Calculated properties

r²SCAN shifted to the HSE06 gap + SOC run on Ba3PbF8 [I4/mmm] finished: onset of direct absorption at 1 per μm = 6.42 eV, calculated onset above band gap = 0.10 eV, onset of direct absorption at 10 per μm = 6.42 eV, direct absorption at 589 nm = 0.00 per μm, efficiency of an ideal solar cell 0.5 μm thick by direct absorption = 0.0 %
r²SCAN shifted to the HSE06 gap run on rhombohedral BaP2TeS8 [R-3, no. 148] finished: refractive index at 589 nm (across c) = 4.35, refractive index at 589 nm (along c) = 4.73